DFT results

According to DD-PBE0 on HSE06 geometries, an yttrium dopant on a germanium site complexed with an yttrium dopant on a germanium site in alpha-quartz germanium dioxide (P3121, No. 152) (charge -1, spin 1/2, about C1 symmetry, nucleus: Ge with 4 O at 1.73 to 1.77 Å, 2.81 Å from the atom with the most spin) (remark: this charge is never the stable one) has a quadrupole coupling eQVzz/h of ⁷³Ge of -24.8 MHz and a net spin on the atom (in its Voronoi cell) of -0.003 electrons.